ωB97M-V//r2SCAN+rVV10 gives the etch reaction NiCl2(s) + PF3(g) → NiCl2(PF3)(g) of bulk solid NiCl₂ (R-3m) (remark: only r2SCAN+rVV10 has a lab check's verdict; another spin state is close in energy) an energy of the overall reaction per atom removed of 2.17 eV.